Computed values

PBEsol predicts that LuPaRh2 (P21/c) has a ρ_calc of 12.91 g/cc and a N(EF) of 0.81 per eV per atom.